Relaxed structures from a DFT study of B on Ga's site at the Ga core of the perfect 60° dislocation in GaAs (F-43m)

They can include metastable forms and reference structures, such as a clean host or a free molecule. Learned potentials proposed many of the starting structures, and made any amorphous part.

The defect in the dipole's cell (As288BGa287, charge -1, net moment 1 μB), relaxed in r2SCAN:
576
Lattice="18.9511 -19.7375 -0.8986 22.6495 19.7375 0.508 0 0 16.0337" pbc="T T T"
As 24.873 -0.414 -0.202
Ga 27.121 0.496 -0.207
As 23.033 -3.698 0.012
Ga 18.339 -2.882 -0.003
Ga 25.341 -2.849 0.02
Ga 23.189 -6.16 0.139
As 16.102 -3.758 0.084
As 20.638 -16.86 0.206
Ga 23.018 -16.024 0.203
As 23.187 -13.556 0.233
Ga 25.551 -12.76 0.249
As 25.609 -10.267 0.227
Ga 20.928 -9.449 0.22
As 20.881 -6.987 0.161
As 27.965 -6.904 0.202
Ga 16.266 -6.2 0.221
As 30.358 -3.421 0.175
Ga 16.102 -16.045 0.265
As 16.268 -13.589 0.324
Ga 18.572 -12.744 0.263
As 18.623 -10.287 0.264
Ga 27.954 -9.425 0.269
Ga 30.306 -5.971 0.268
Ga 14.06 -9.493 0.384
As 14.01 -7.068 0.388
Ga 11.645 -3.021 0.413
As 11.137 -0.646 0.382
As 11.776 -10.309 0.51
Ga 32.889 -2.724 0.465
Ga 9.475 -6.374 0.619
As 7.162 -7.054 0.724
As 9.472 -3.991 0.742
As 40.414 -0.436 0.658
As 33.468 -0.317 0.732
Ga 35.871 0.423 0.685
As 36.445 2.849 0.834
Ga 5.169 -2.858 0.873
Ga 1.186 0.441 1.043
Ga 32.117 3.928 1.027
Ga 34.421 7.017 0.962
As 5.706 -0.44 1.069
Ga 8.133 0.329 1.064
As 8.82 2.744 1.135
As 32.106 6.324 1.065
As 11.314 6.005 1.248
Ga 29.814 10.275 1.166
As 29.918 2.956 1.259
Ga 11.356 3.453 1.263
Ga 13.651 6.927 1.325
Ga 27.566 7.069 1.259
As 13.657 9.448 1.272
As 27.523 9.491 1.264
Ga 16.003 10.275 1.345
As 16.064 12.761 1.347
Ga 25.332 13.587 1.34
Ga 25.457 3.739 1.424
As 18.406 6.151 1.408
As 25.314 6.186 1.361
Ga 20.713 6.981 1.406
As 20.67 9.443 1.376
Ga 22.975 10.28 1.353
As 23.028 12.737 1.378
Ga 18.424 13.559 1.391
As 18.618 16.021 1.45
As 25.502 16.04 1.416
As 14.448 -0.545 1.544
As 16.254 2.834 1.462
As 23.217 2.861 1.512
Ga 18.558 3.685 1.494
Ga 20.99 16.863 1.46
Ga 16.679 0.385 1.667
Ga 23.633 0.42 1.742
As 21.374 -0.439 1.752
As 28.569 -0.151 1.797
B 30.212 1.021 1.825
As 19.526 -3.716 2.022
Ga 21.803 -2.879 1.984
As 26.667 -3.572 2.058
Ga 14.935 -2.931 2.07
Ga 29.029 -2.634 2.107
Ga 19.526 -16.023 2.218
Ga 22.039 -12.725 2.237
As 22.102 -10.256 2.225
Ga 24.434 -9.428 2.221
As 17.421 -7.018 2.225
As 24.416 -6.944 2.157
Ga 19.7 -6.171 2.156
Ga 26.747 -6.073 2.179
As 17.189 -16.886 2.253
As 19.708 -13.562 2.259
Ga 15.159 -12.746 2.341
As 29.119 -10.311 2.29
Ga 17.476 -9.466 2.272
As 31.479 -6.879 2.301
As 15.192 -10.308 2.372
Ga 12.871 -6.269 2.409
Ga 33.856 -6.109 2.445
As 12.752 -3.855 2.396
Ga 10.637 -9.528 2.537
As 34.004 -3.63 2.493
As 10.615 -7.128 2.595
Ga 36.437 -2.863 2.558
Ga 32.151 0.742 2.585
As 36.948 -0.433 2.675
Ga 39.33 0.418 2.671
Ga 6.075 -6.21 2.753
Ga 8.462 -3.098 2.789
As 6.159 -3.778 2.852
Ga 35.409 3.752 2.85
As 35.518 6.183 2.94
As 2.265 -0.415 3.04
As 33.127 3.005 2.982
As 9.049 -0.729 3.091
Ga 4.644 0.436 3.071
As 5.2 2.864 3.103
Ga 7.65 3.622 3.134
Ga 30.988 7.107 3.095
As 30.964 9.511 3.147
Ga 28.769 3.892 3.205
As 7.758 6.115 3.158
As 28.712 6.305 3.246
Ga 10.138 6.896 3.231
As 12.668 2.706 3.306
Ga 12.488 10.329 3.254
Ga 26.396 10.304 3.284
As 26.426 12.74 3.328
Ga 13.148 0.234 3.426
As 26.596 2.923 3.44
Ga 14.989 3.637 3.423
As 14.878 6.124 3.353
As 21.883 6.16 3.416
Ga 17.207 6.967 3.398
Ga 24.163 7.005 3.368
As 17.18 9.444 3.359
As 24.113 9.455 3.35
Ga 19.51 10.264 3.379
As 19.572 12.729 3.393
Ga 21.901 13.564 3.391
Ga 24.43 16.888 3.436
As 19.769 2.857 3.524
Ga 22.045 3.703 3.498
As 22.096 16.022 3.453
As 17.904 -0.446 3.72
Ga 20.167 0.41 3.715
Ga 27.114 0.513 3.686
As 24.87 -0.412 3.77
As 23.033 -3.697 4.015
Ga 18.341 -2.88 4.004
Ga 25.34 -2.847 4.013
Ga 23.19 -6.16 4.143
As 16.104 -3.755 4.092
As 20.638 -16.861 4.212
Ga 23.019 -16.024 4.21
As 23.187 -13.556 4.24
As 25.609 -10.267 4.234
Ga 20.927 -9.449 4.226
As 20.881 -6.987 4.166
As 27.964 -6.903 4.208
Ga 16.268 -6.197 4.228
As 30.349 -3.421 4.186
Ga 16.097 -16.045 4.266
As 16.265 -13.588 4.329
Ga 25.551 -12.76 4.255
Ga 18.569 -12.744 4.268
As 18.622 -10.286 4.27
Ga 27.954 -9.425 4.272
Ga 30.304 -5.972 4.271
Ga 14.066 -9.486 4.391
As 14.013 -7.062 4.395
Ga 11.646 -3.021 4.422
As 11.139 -0.646 4.391
As 11.783 -10.296 4.518
Ga 32.86 -2.691 4.48
Ga 9.476 -6.374 4.627
As 33.324 -0.243 4.585
Ga 35.789 0.444 4.641
As 7.163 -7.052 4.733
As 40.416 -0.438 4.661
As 9.472 -3.99 4.75
As 36.434 2.854 4.832
Ga 5.17 -2.859 4.882
Ga 32.128 3.955 5.002
Ga 34.435 7.033 4.966
As 5.707 -0.441 5.077
Ga 8.133 0.329 5.073
Ga 1.188 0.44 5.05
As 8.82 2.744 5.143
As 32.125 6.348 5.073
As 29.883 3.137 5.206
Ga 29.815 10.276 5.174
Ga 11.357 3.453 5.271
As 11.314 6.005 5.256
Ga 13.651 6.927 5.333
Ga 27.562 7.077 5.263
As 13.657 9.449 5.279
As 27.522 9.497 5.274
Ga 25.333 13.587 5.349
Ga 25.446 3.744 5.434
As 18.406 6.151 5.417
As 25.312 6.19 5.372
Ga 20.713 6.981 5.415
As 20.671 9.443 5.384
Ga 16.003 10.275 5.353
Ga 22.976 10.28 5.362
As 23.029 12.737 5.386
As 16.065 12.762 5.353
Ga 18.425 13.559 5.399
As 25.503 16.039 5.424
As 16.254 2.834 5.471
As 23.211 2.862 5.521
Ga 18.558 3.685 5.502
As 18.617 16.021 5.454
Ga 20.99 16.861 5.466
As 14.448 -0.544 5.553
Ga 16.679 0.385 5.676
Ga 23.645 0.425 5.732
As 21.382 -0.437 5.755
As 28.271 -0.356 5.78
As 19.528 -3.714 6.029
Ga 21.806 -2.878 5.989
As 26.612 -3.648 6.066
Ga 14.935 -2.931 6.078
Ga 28.961 -2.757 6.12
Ga 30.247 0.921 6.079
Ga 19.522 -16.026 6.222
Ga 22.033 -12.733 6.244
As 22.092 -10.267 6.232
Ga 24.423 -9.448 6.229
As 17.424 -7.014 6.232
As 24.392 -6.972 6.165
Ga 19.703 -6.169 6.163
Ga 26.72 -6.126 6.189
As 17.184 -16.887 6.255
As 19.703 -13.566 6.265
Ga 15.173 -12.735 6.35
As 29.118 -10.31 6.296
Ga 17.482 -9.461 6.28
As 31.478 -6.878 6.307
As 15.198 -10.299 6.38
Ga 12.872 -6.268 6.418
Ga 33.855 -6.105 6.445
As 12.752 -3.854 6.405
Ga 10.639 -9.526 6.546
As 34.01 -3.619 6.481
As 10.615 -7.127 6.604
Ga 36.44 -2.854 6.559
As 36.91 -0.418 6.635
Ga 39.309 0.419 6.656
Ga 6.076 -6.211 6.762
Ga 8.462 -3.098 6.798
Ga 32.549 0.714 6.753
As 6.16 -3.778 6.861
Ga 35.445 3.778 6.86
As 35.533 6.203 6.949
As 2.267 -0.417 7.047
As 33.158 3.073 6.982
As 9.049 -0.729 7.101
Ga 4.645 0.436 7.079
As 5.2 2.864 7.11
Ga 7.65 3.622 7.142
Ga 30.993 7.11 7.101
Ga 28.757 3.926 7.212
As 7.758 6.115 7.165
Ga 10.137 6.897 7.238
As 30.965 9.513 7.156
As 12.668 2.706 7.315
As 28.708 6.329 7.261
Ga 12.488 10.329 7.261
Ga 26.395 10.305 7.295
As 26.426 12.741 7.338
Ga 13.148 0.234 7.436
As 26.597 2.917 7.446
Ga 14.99 3.636 7.432
As 14.879 6.123 7.362
As 21.884 6.159 7.426
Ga 17.208 6.966 7.407
Ga 24.163 7.006 7.379
As 17.181 9.443 7.366
As 24.113 9.456 7.361
Ga 19.511 10.263 7.388
As 19.573 12.728 7.4
Ga 21.902 13.563 7.4
Ga 24.431 16.886 7.444
As 19.768 2.857 7.533
Ga 22.043 3.702 7.51
As 22.096 16.021 7.46
As 17.907 -0.446 7.727
Ga 20.17 0.41 7.72
Ga 27.049 0.498 7.732
As 24.827 -0.429 7.792
As 23.022 -3.706 8.026
Ga 18.342 -2.88 8.012
Ga 25.329 -2.866 8.027
As 16.105 -3.755 8.1
As 20.635 -16.861 8.218
Ga 23.017 -16.026 8.217
As 23.185 -13.558 8.248
As 25.606 -10.272 8.243
Ga 20.926 -9.452 8.235
As 20.876 -6.991 8.176
As 27.96 -6.916 8.218
Ga 16.27 -6.196 8.237
Ga 23.184 -6.169 8.154
As 30.342 -3.431 8.197
Ga 16.112 -16.041 8.277
As 16.271 -13.585 8.339
Ga 25.55 -12.764 8.264
Ga 18.574 -12.743 8.278
As 18.622 -10.287 8.28
Ga 27.953 -9.434 8.283
Ga 30.304 -5.984 8.282
Ga 14.068 -9.484 8.4
As 14.014 -7.061 8.404
Ga 11.647 -3.021 8.431
As 11.139 -0.646 8.401
As 11.785 -10.294 8.527
Ga 32.886 -2.739 8.491
Ga 9.476 -6.374 8.637
As 7.163 -7.053 8.743
As 40.406 -0.433 8.653
As 33.506 -0.321 8.713
Ga 35.908 0.438 8.685
As 9.473 -3.99 8.76
As 36.452 2.864 8.845
Ga 5.169 -2.859 8.89
Ga 1.182 0.441 9.05
Ga 32.134 3.959 9.023
Ga 34.44 7.036 8.976
As 5.705 -0.441 9.086
Ga 8.132 0.329 9.082
As 32.128 6.351 9.081
As 8.819 2.744 9.152
As 29.891 3.126 9.198
Ga 29.816 10.275 9.185
Ga 11.356 3.453 9.28
As 11.313 6.005 9.264
Ga 13.651 6.926 9.341
Ga 27.559 7.08 9.283
As 13.657 9.448 9.287
As 27.521 9.499 9.288
Ga 25.451 3.737 9.445
As 18.407 6.151 9.426
As 25.313 6.185 9.382
Ga 20.714 6.98 9.426
As 20.671 9.442 9.394
Ga 16.003 10.276 9.358
Ga 22.976 10.28 9.372
As 23.029 12.737 9.396
As 16.064 12.764 9.355
Ga 18.424 13.561 9.403
Ga 25.334 13.585 9.361
As 25.503 16.038 9.434
As 16.255 2.834 9.48
As 23.213 2.86 9.531
Ga 18.559 3.684 9.512
As 18.619 16.025 9.455
Ga 20.991 16.865 9.471
As 14.451 -0.544 9.562
Ga 16.683 0.385 9.685
As 21.369 -0.441 9.77
As 28.273 -0.356 9.796
Ga 23.626 0.42 9.756
As 19.524 -3.717 10.039
Ga 21.801 -2.882 10.002
As 26.609 -3.654 10.077
Ga 14.936 -2.931 10.088
Ga 28.956 -2.765 10.132
Ga 30.275 0.901 10.063
Ga 19.528 -16.025 10.233
As 22.092 -10.268 10.242
Ga 24.422 -9.451 10.238
As 17.422 -7.015 10.242
As 24.391 -6.975 10.174
Ga 19.7 -6.172 10.173
Ga 26.719 -6.132 10.198
As 17.194 -16.885 10.268
As 19.705 -13.565 10.275
Ga 22.035 -12.734 10.254
As 29.117 -10.315 10.307
Ga 17.481 -9.462 10.29
As 31.478 -6.885 10.318
Ga 15.175 -12.735 10.359
As 15.198 -10.299 10.389
Ga 12.872 -6.268 10.427
As 12.753 -3.855 10.414
Ga 33.858 -6.123 10.458
As 34.021 -3.643 10.501
Ga 10.639 -9.528 10.556
As 10.615 -7.128 10.614
Ga 36.455 -2.865 10.571
As 36.978 -0.436 10.676
Ga 39.351 0.418 10.678
Ga 6.075 -6.211 10.772
Ga 8.461 -3.099 10.806
Ga 32.578 0.717 10.766
As 6.158 -3.779 10.87
Ga 35.454 3.78 10.874
As 33.165 3.077 10.998
As 35.535 6.204 10.959
As 9.047 -0.73 11.109
As 2.258 -0.413 11.052
Ga 4.639 0.436 11.086
As 5.197 2.864 11.118
Ga 30.996 7.105 11.113
Ga 7.648 3.62 11.15
Ga 28.768 3.9 11.235
As 7.756 6.113 11.175
Ga 10.137 6.893 11.247
As 30.965 9.509 11.166
As 12.667 2.706 11.323
As 28.716 6.308 11.268
Ga 12.488 10.323 11.271
Ga 26.398 10.297 11.313
Ga 13.147 0.233 11.443
Ga 14.989 3.636 11.44
As 14.878 6.123 11.37
As 21.885 6.157 11.436
Ga 17.207 6.967 11.414
Ga 24.165 7.003 11.39
As 17.179 9.444 11.373
As 24.114 9.453 11.37
Ga 19.509 10.265 11.395
As 19.571 12.731 11.406
As 26.427 12.736 11.351
Ga 21.9 13.566 11.407
As 19.771 2.856 11.543
As 26.601 2.91 11.458
Ga 22.047 3.7 11.522
As 22.095 16.025 11.467
Ga 24.429 16.89 11.451
As 17.908 -0.446 11.74
Ga 20.171 0.41 11.738
As 24.832 -0.432 11.805
Ga 27.057 0.492 11.762
As 23.021 -3.707 12.036
Ga 18.341 -2.881 12.023
Ga 25.329 -2.869 12.041
As 16.104 -3.756 12.11
As 20.638 -16.86 12.23
Ga 23.018 -16.026 12.228
Ga 20.926 -9.452 12.244
As 20.876 -6.992 12.185
As 27.96 -6.916 12.227
Ga 16.269 -6.197 12.247
Ga 23.183 -6.17 12.163
As 30.344 -3.432 12.206
Ga 16.113 -16.041 12.288
As 16.27 -13.585 12.349
As 23.186 -13.558 12.258
Ga 25.55 -12.764 12.273
Ga 18.573 -12.744 12.288
As 18.622 -10.287 12.289
As 25.606 -10.272 12.252
Ga 27.953 -9.434 12.292
Ga 30.304 -5.984 12.292
Ga 14.066 -9.487 12.41
As 14.013 -7.063 12.413
Ga 11.646 -3.022 12.439
As 11.138 -0.646 12.408
As 11.783 -10.299 12.536
Ga 32.893 -2.741 12.499
Ga 9.475 -6.376 12.646
As 40.42 -0.436 12.68
As 33.526 -0.327 12.718
Ga 35.923 0.433 12.693
As 7.162 -7.056 12.751
As 9.472 -3.992 12.768
Ga 5.168 -2.858 12.898
As 36.455 2.861 12.857
Ga 32.127 3.946 13.044
Ga 34.437 7.03 12.987
As 5.702 -0.439 13.093
Ga 8.13 0.329 13.089
Ga 1.189 0.441 13.067
As 32.126 6.34 13.093
As 8.818 2.743 13.16
As 29.898 3.082 13.218
Ga 29.814 10.272 13.193
Ga 11.355 3.452 13.288
As 11.313 6.005 13.273
Ga 27.575 7.046 13.305
As 13.657 9.447 13.297
As 27.527 9.474 13.3
As 18.405 6.152 13.433
As 25.316 6.182 13.391
Ga 13.65 6.926 13.35
Ga 20.713 6.981 13.433
As 20.669 9.444 13.401
Ga 16.003 10.271 13.368
Ga 22.974 10.281 13.379
As 23.027 12.739 13.403
As 16.066 12.757 13.369
Ga 18.426 13.557 13.414
Ga 25.331 13.589 13.366
As 25.5 16.042 13.441
As 16.254 2.834 13.488
As 23.221 2.858 13.542
Ga 18.558 3.685 13.52
Ga 25.46 3.736 13.462
As 18.624 16.02 13.471
Ga 20.995 16.864 13.483
As 14.448 -0.545 13.57
Ga 16.678 0.384 13.693
As 21.386 -0.437 13.785
As 28.279 -0.359 13.821
Ga 23.651 0.422 13.78
As 19.528 -3.715 14.049
Ga 21.806 -2.879 14.014
As 26.612 -3.652 14.088
Ga 14.934 -2.932 14.096
Ga 28.961 -2.762 14.142
Ga 30.298 0.857 14.105
Ga 19.526 -16.025 14.244
Ga 24.422 -9.449 14.246
As 24.391 -6.973 14.183
Ga 19.702 -6.17 14.183
Ga 26.718 -6.128 14.207
As 17.19 -16.886 14.28
As 19.704 -13.566 14.285
Ga 22.034 -12.733 14.263
As 22.092 -10.267 14.251
As 29.118 -10.311 14.317
Ga 17.481 -9.463 14.299
As 17.423 -7.015 14.251
As 31.478 -6.88 14.329
Ga 15.171 -12.738 14.37
As 15.197 -10.301 14.399
Ga 12.87 -6.271 14.435
As 12.751 -3.856 14.422
Ga 33.858 -6.121 14.467
As 34.024 -3.643 14.511
Ga 10.636 -9.532 14.564
As 10.614 -7.131 14.622
Ga 36.453 -2.863 14.58
As 36.959 -0.433 14.702
Ga 39.338 0.417 14.694
Ga 6.074 -6.211 14.778
Ga 8.461 -3.098 14.814
Ga 32.594 0.69 14.775
As 6.158 -3.778 14.877
Ga 35.446 3.773 14.886
As 33.161 3.059 15.012
As 35.532 6.198 14.97
As 9.047 -0.729 15.116
As 2.264 -0.414 15.067
Ga 4.643 0.436 15.097
As 5.199 2.865 15.129
Ga 30.987 7.101 15.12
Ga 7.649 3.622 15.16
As 7.757 6.115 15.184
As 30.962 9.505 15.174
As 12.667 2.705 15.332
Ga 28.808 3.833 15.288
As 28.727 6.26 15.295
Ga 10.137 6.896 15.257
Ga 12.488 10.327 15.28
Ga 26.396 10.302 15.31
Ga 14.989 3.636 15.448
As 14.878 6.123 15.379
As 21.883 6.158 15.442
Ga 17.207 6.967 15.423
Ga 24.163 7.004 15.396
As 17.179 9.444 15.384
As 24.113 9.455 15.376
Ga 19.509 10.264 15.404
As 19.572 12.729 15.418
As 26.426 12.739 15.353
Ga 21.9 13.565 15.417
Ga 13.147 0.234 15.452
As 19.769 2.857 15.549
As 26.61 2.902 15.468
Ga 22.046 3.701 15.527
As 22.095 16.023 15.479
Ga 24.429 16.889 15.462
As 17.904 -0.447 15.745
Ga 20.167 0.409 15.741
